Crystal  Space group  Case  experiment  Functional  Remark  Calculated E_g [eV]
triclinic Ca16 Ni1 O32 Si7  P1  -  -  HSE  -  1.72
trigonal Ca1 P2 Zn2  P3̄m1  -  -  HSE  -  1.51
rhombohedral C32 Mg1 Ni7 O32  R3  -  -  HSE  -  0.00
monoclinic C5 Hf6  C2/m  -  -  r²SCAN  -  0.00
spinel ZnIn₂O₄  -  -  -  GGA-PBEsol  -  1.28
tetragonal Be3 Cd4 P16 Ru1 Sn8  I4̄  -  -  HSE  -  0.00
triclinic Al15 Ni1 O32 Sn8  P1  -  -  r²SCAN  -  0.98
zircon-type YAsO₄  -  -  -  an optimally tuned hybrid with spin-orbit coupling  -  7.41
tetragonal Hg1 S2 Zn1  I4̄2d  -  -  DD-r2SCANH with spin-orbit coupling  -  1.81
monoclinic La1 O1 Sb1  P2₁/m  -  -  HSE  -  0.00
rhombohedral O3 Sc2  R3̄c  start: r²SCAN  O3 Sc2 (Ia-3): band gap = 6.0 eV (approximate)  GW (G₀W₀@r2SCAN)  -  6.81
triclinic Ag16 B8 In7 S32 Sb1  P1  no spin  -  HSE  -  1.91
L12 ScPd3  Pm-3m  -  -  r²SCAN  -  0.00
hexagonal Hf3 N2 Si1  P6₃/mmc  -  -  HSE  -  0.00
BaSm4Si3O12Se  P63  -  -  HSE  4f levels left out  3.60
tetragonal Ag3 Ga2 In1 Se6  I4̄  -  -  HSE06+D3  -  1.34
tetragonal Ag1 In3 P2 Te2  P4̄m2  -  -  HSE  -  0.73
monoclinic Ga2 Te3  Cc  -  Ga2 Te3 (sphalerite, F-43m): band gap = 1.35 eV (298 K)  HSE  -  1.36
rhombohedral Ca1 Ga2 I6  R3̄  -  -  HSE  -  3.08
tetragonal Al1 Cu2 In1 S4  I4̄  -  -  HSE  -  2.07
monoclinic Ca1 Mg15 O40 W8  Cm  -  -  r2SCANh  -  3.77
YWN2  P-1  -  -  r2SCAN+rVV10  -  0.00
monoclinic B12 C2 Mg1  Pm  -  -  r²SCAN  -  1.55
ZrTeS  P3m1  -  -  HSE  without spin-orbit coupling  0.28